DFT results

We ran PET-OMat-S (machine-learned potential) on zinc-blende Si$_{0.5}$Ge$_{0.5}$ (F$\bar{4}$3m, no. 216) and found that its volume is 22 Å³/atom.